Simulation summary

Formula  Case  Functional  Remark  Result
OH/H-terminated GaAs(110), with one OH per surface Ga and one H per surface As  reaction O-H* + AlMe3 → O-AlMe2* + CH4 (first ligand exchange), 1.35 nm² cell  transition-state theory on r²SCAN+rVV10  this method missed its lab check on barriers  log₁₀ of the rate of crossing the barrier from the gas, per free site, in s⁻¹, at p = 1 Torr and T = 400 °C 4.7; log10(k/s⁻¹) from the adsorbed state at 100 °C 3.9; log10(k/s⁻¹) from the adsorbed state at 200 °C 5.8; log10(k/s⁻¹) from the adsorbed state at 300 °C 7.1; log10(k/s⁻¹) from the adsorbed state at 400 °C 8.0
amorphous Si2N2O with 1.7 NH2, 3.4 OH and 3.4 NH per nm²  etch step (*O)Si(OH)3 + H2O(g) → *OH + Si(OH)4(g) (H2O breaking the last Si-O back bond, with a neighbouring group of the surface as the proton's relay; once the site has reacted with 2 H2O), at the Si that starts bonded to O at 1.62, O at 1.62, O at 1.63 and O at 1.63 Å, whose 1.62 Å bond breaks, 1.18 nm² cell  transition-state theory on RPBE//r²SCAN+rVV10  r2SCAN+rVV10 missed its lab check on barriers; its edge-sharing tetrahedra may be unusually reactive; one patch of a glass that a learned potential made; one site of one small amorphous model; the surface is metastable, as it has a lower form  base-10 logarithm of the reaction rate in s⁻¹ per unoccupied site, starting from the gaseous reactant at 1 Torr and 25 °C -17.1; base-10 logarithm of the reaction rate in s⁻¹ per unoccupied site, starting from the gaseous reactant at 1 Torr and 250 °C -8.8; base-10 logarithm of the reaction rate in s⁻¹ per unoccupied site, starting from the gaseous reactant at 1 Torr and 600 °C -4.3
(111) surface of germanium with every outermost atom terminated by a single hydrogen atom  etch step (*Ge)GeF3 + HF(g) → *GeH + GeF4(g) (HF breaking the last Ge-Ge back bond), 1.25 nm² cell  transition-state theory on HSE06-D3(BJ)//r²SCAN+rVV10  r2SCAN+rVV10 missed its lab check on barriers  base-10 logarithm of the reaction rate in s⁻¹ per unoccupied site, starting from the gaseous reactant at 1 Torr and 25 °C -28.0; base-10 logarithm of the reaction rate in s⁻¹ per unoccupied site, starting from the gaseous reactant at 1 Torr and 250 °C -14.9; base-10 logarithm of the reaction rate in s⁻¹ per unoccupied site, starting from the gaseous reactant at 1 Torr and 600 °C -7.8; log10(k/s⁻¹) for barrier crossing from the adsorbed state at 25 °C -23.3; log10(k/s⁻¹) for barrier crossing from the adsorbed state at 250 °C -8.2; log10(k/s⁻¹) for barrier crossing from the adsorbed state at 600 °C -0.1
α-cristobalite SiO2(101) with an F coverage of 4.9 nm⁻²  ligand transfer F* + CF3COOH → CF3COO* + HF, which hands CF3COO to a top Si atom (originally bonded to 3 O and 1 F), 1.63 nm² cell  transition-state theory on HSE06-D3(BJ)//r²SCAN+rVV10  r2SCAN+rVV10 missed its lab check on barriers  log10 of the rate per vacant site in s⁻¹ for barrier crossing from the gas phase, 1 Torr and 150 °C -9.5; log10 of the rate per vacant site in s⁻¹ for barrier crossing from the gas phase, 1 Torr and 250 °C -7.7; log10 of the rate per vacant site in s⁻¹ for barrier crossing from the gas phase, 1 Torr and 350 °C -6.5; log10(k/s⁻¹) from the adsorbed state at 150 °C -2.1; log10(k/s⁻¹) from the adsorbed state at 250 °C 0.5; log10(k/s⁻¹) from the adsorbed state at 350 °C 2.3
H/Si(110) surface, H-covered everywhere but the reaction site  reaction C2H4(g) → C2H4* (addition to dangling bonds; one C atom bonds to each site) at two top atoms that face each other across a trough (bare Ge and bare Ge), 1.25 nm² cell  transition-state theory on HSE06-D3(BJ)//r²SCAN+rVV10  r2SCAN+rVV10 missed its lab check on barriers  log₁₀ of the rate of crossing the barrier from the gas, per free site, in s⁻¹, at p = 1 Torr and T = 400 °C 3.4; log₁₀ of the rate of crossing the barrier from the gas, per free site, in s⁻¹, at p = 1 Torr and T = 600 °C 3.1; log₁₀ of the rate of crossing the barrier from the gas, per free site, in s⁻¹, at p = 1 Torr and T = 800 °C 3.0; log₁₀ of the rate of crossing the barrier from the gas, per free site, in s⁻¹, at p = 1 Torr and T = 1000 °C 2.9; log10(k/s⁻¹) from the adsorbed state at 400 °C 11.3; log10(k/s⁻¹) from the adsorbed state at 600 °C 11.6
β-phase Si3N4(0001) with surface group densities of 6.0 nm⁻² (NH2) and 6.0 nm⁻² (NH)  reaction N-SiCl3* + NH2 → N-SiCl2(NH2)* + Cl (ligand's substitution by a radical; following N-H* + SiCl4 → N-SiCl3* + HCl; the grafted Si is bonded to one NH of the surface), 1.50 nm² cell  transition-state theory on HSE06-D3(BJ)//r²SCAN+rVV10  not checked against measurements; its electronic state is in doubt  log₁₀ of the rate of crossing the barrier from the gas, per free site, in s⁻¹, at p = 1 Torr and T = 100 °C -0.2; log₁₀ of the rate of crossing the barrier from the gas, per free site, in s⁻¹, at p = 1 Torr and T = 200 °C 0.2; log₁₀ of the rate of crossing the barrier from the gas, per free site, in s⁻¹, at p = 1 Torr and T = 300 °C 0.6; log₁₀ of the rate of crossing the barrier from the gas, per free site, in s⁻¹, at p = 1 Torr and T = 400 °C 0.9; log10[k(100 °C)/s⁻¹], starting from the first state of the path 5.8; log10[k(200 °C)/s⁻¹], starting from the first state of the path 7.0
bare silicon (111) surface, 2×2 adatom–rest-atom reconstruction  etch step CH2F2(g) → CH2F (on 1 Si) + F (on 1 Si) (CH2F2 breaking its C-F bond), 1.54 nm² cell  transition-state theory on r²SCAN+rVV10  not checked against measurements  log10 of the rate per vacant site in s⁻¹ for barrier crossing from the gas phase, 1 Torr and 25 °C -6.2; log10 of the rate per vacant site in s⁻¹ for barrier crossing from the gas phase, 1 Torr and 250 °C -2.8; log10 of the rate per vacant site in s⁻¹ for barrier crossing from the gas phase, 1 Torr and 600 °C -0.7; log10(k/s⁻¹) from the adsorbed state at 25 °C -0.5; log10(k/s⁻¹) from the adsorbed state at 250 °C 4.6; log10(k/s⁻¹) from the adsorbed state at 600 °C 7.4
CoCl2 (10-14) surface  ligand transfer Cl* + CF3COOH → CF3COO* + HCl, which hands CF3COO to a top Co atom (originally bonded to 5 Cl), 1.49 nm² cell  transition-state theory on ωB97M-V//r²SCAN+rVV10  r2SCAN+rVV10 missed its lab check on barriers; a lower path may exist; the products lie above the transition state  log10 of the rate per vacant site in s⁻¹ for barrier crossing from the gas phase, 1 Torr and 150 °C -0.7; log10 of the rate per vacant site in s⁻¹ for barrier crossing from the gas phase, 1 Torr and 250 °C -0.6; log10 of the rate per vacant site in s⁻¹ for barrier crossing from the gas phase, 1 Torr and 350 °C -0.5; log10(k/s⁻¹) from the adsorbed state at 150 °C 2.7; log10(k/s⁻¹) from the adsorbed state at 250 °C 4.5; log10(k/s⁻¹) from the adsorbed state at 350 °C 5.8
monolayer MoS2, with one top S in 16 missing  etch step PF3(g) → F (on 2 Mo) + PF2 (near the surface, with no covalent bond to it) (PF3 breaking its P-F bond), 1.40 nm² cell  transition-state theory on rev-vdW-DF2//r²SCAN+rVV10  not checked against measurements; its electronic state is in doubt  base-10 logarithm of the reaction rate in s⁻¹ per unoccupied site, starting from the gaseous reactant at 1 Torr and 25 °C -16.9; base-10 logarithm of the reaction rate in s⁻¹ per unoccupied site, starting from the gaseous reactant at 1 Torr and 250 °C -8.6; base-10 logarithm of the reaction rate in s⁻¹ per unoccupied site, starting from the gaseous reactant at 1 Torr and 600 °C -4.0; log10(k/s⁻¹) for barrier crossing from the adsorbed state at 25 °C -9.8; log10(k/s⁻¹) for barrier crossing from the adsorbed state at 250 °C -0.4
(001) surface of monoclinic HfO2, hydroxylated with 7.6 bridging OH per nm²  reaction O-AlEt2* + H2O → O-AlEt(OH)* + C2H6 (co-reactant's ligand exchange; following O-H* + AlEt3 → O-AlEt2* + C2H6; the grafted Al is bonded to two O of the surface), 1.06 nm² cell  transition-state theory on RPBE//r²SCAN+rVV10  r2SCAN+rVV10 missed its lab check on barriers; the barrier may be largely the molecule's release from another site  base-10 logarithm of the forward reaction rate (s⁻¹ per vacant site) for the gaseous reactant at 1 Torr and 200 °C -2.8; base-10 logarithm of the forward reaction rate (s⁻¹ per vacant site) for the gaseous reactant at 1 Torr and 300 °C -2.1; base-10 logarithm of the forward reaction rate (s⁻¹ per vacant site) for the gaseous reactant at 1 Torr and 400 °C -1.6; log10(k/s⁻¹) from the adsorbed state at 100 °C 3.4; log10(k/s⁻¹) from the adsorbed state at 200 °C 5.1; log10(k/s⁻¹) from the adsorbed state at 300 °C 6.2
amorphous InGaZnO4 surface with an OH density of 6.9 nm⁻²  reaction O-WCl4* + H2O → O-WCl3(OH)* + HCl (co-reactant's ligand exchange; following O-H* + WCl5 → O-WCl4* + HCl; the grafted W is bonded to one O and one OH of the surface), 1.16 nm² cell  transition-state theory on HSE06-D3(BJ)//r²SCAN+rVV10  r2SCAN+rVV10 missed its lab check on barriers; a higher saddle may lie on the way; a lower path may exist; its electronic state is in doubt; one patch of a glass that a learned potential made; the barrier may be largely the molecule's release from another site; the products lie above the transition state; the reference surface relaxed to a lower form; the starting fragment isn't quite the equation's  log₁₀ of the rate of crossing the barrier from the gas, per free site, in s⁻¹, at p = 1 Torr and T = 200 °C -3.0; log₁₀ of the rate of crossing the barrier from the gas, per free site, in s⁻¹, at p = 1 Torr and T = 300 °C -2.3; log₁₀ of the rate of crossing the barrier from the gas, per free site, in s⁻¹, at p = 1 Torr and T = 400 °C -1.8; log10(k/s⁻¹) from the adsorbed state at 100 °C -4.5; log10(k/s⁻¹) from the adsorbed state at 200 °C -0.9; log10(k/s⁻¹) from the adsorbed state at 300 °C 1.5
adsorbate-free GaN(10-10)  reaction N2H4(g) → NH2* + NH2* (dissociative adsorption; NH2 goes to the Ga atom and NH2 to the N atom) at two bonded surface atoms (bare Ga and bare N), 1.32 nm² cell  transition-state theory on RPBE//r²SCAN+rVV10  r2SCAN+rVV10 missed its lab check on barriers; its electronic state is in doubt  log₁₀ of the rate of crossing the barrier from the gas, per free site, in s⁻¹, at p = 1 Torr and T = 700 °C -4.9; log₁₀ of the rate of crossing the barrier from the gas, per free site, in s⁻¹, at p = 1 Torr and T = 900 °C -3.3; log₁₀ of the rate of crossing the barrier from the gas, per free site, in s⁻¹, at p = 1 Torr and T = 1100 °C -2.2; log10(k/s⁻¹) from the adsorbed state at 700 °C 1.5; log10(k/s⁻¹) from the adsorbed state at 900 °C 4.0; log10(k/s⁻¹) from the adsorbed state at 1100 °C 5.8
H-passivated Ge(001)-(2×1)  reaction SiH2Cl2(g) + H* → SiHCl2* + H2(g) (exchange with a surface group; the two bonds swap partners) at a surface Sn atom next to Ge, 2.56 nm² cell  transition-state theory on ωB97M-V//r²SCAN+rVV10  not checked against measurements; a lower path may exist  log₁₀ of the rate of crossing the barrier from the gas, per free site, in s⁻¹, at p = 1 Torr and T = 300 °C -17.4; log₁₀ of the rate of crossing the barrier from the gas, per free site, in s⁻¹, at p = 1 Torr and T = 400 °C -14.5; log₁₀ of the rate of crossing the barrier from the gas, per free site, in s⁻¹, at p = 1 Torr and T = 500 °C -12.3; log10(k/s⁻¹) from the adsorbed state at 300 °C -9.1; log10(k/s⁻¹) from the adsorbed state at 400 °C -5.8; log10(k/s⁻¹) from the adsorbed state at 500 °C -3.5
clean GaAs(110)  reaction AsH3(g) → AsH2* + H* (dissociative adsorption; AsH2 goes to the In atom and H to the As atom) at two bonded surface atoms (bare In and bare As), 1.35 nm² cell  transition-state theory on rev-vdW-DF2//r²SCAN+rVV10  r2SCAN+rVV10 missed its lab check on barriers  log₁₀ of the rate of crossing the barrier from the gas, per free site, in s⁻¹, at p = 1 Torr and T = 400 °C -3.1; log₁₀ of the rate of crossing the barrier from the gas, per free site, in s⁻¹, at p = 1 Torr and T = 550 °C -2.0; log₁₀ of the rate of crossing the barrier from the gas, per free site, in s⁻¹, at p = 1 Torr and T = 700 °C -1.2; log10(k/s⁻¹) from the adsorbed state at 400 °C 3.8; log10(k/s⁻¹) from the adsorbed state at 550 °C 5.4; log10(k/s⁻¹) from the adsorbed state at 700 °C 6.5
hydroxylated α-Al2O3(0001), with 15.3 bridging OH per nm²  reaction O-H* + SiH3Me → O-SiH2Me* + H2 (first ligand exchange), 1.37 nm² cell  transition-state theory on rev-vdW-DF2//r²SCAN+rVV10  r2SCAN+rVV10 missed its lab check on barriers; a higher saddle may lie on the way  base-10 logarithm of the forward reaction rate (s⁻¹ per vacant site) for the gaseous reactant at 1 Torr and 100 °C -10.0; base-10 logarithm of the forward reaction rate (s⁻¹ per vacant site) for the gaseous reactant at 1 Torr and 200 °C -7.7; base-10 logarithm of the forward reaction rate (s⁻¹ per vacant site) for the gaseous reactant at 1 Torr and 300 °C -6.2; base-10 logarithm of the forward reaction rate (s⁻¹ per vacant site) for the gaseous reactant at 1 Torr and 400 °C -5.2; log10(k/s⁻¹) from the adsorbed state at 100 °C -3.5; log10(k/s⁻¹) from the adsorbed state at 200 °C -0.4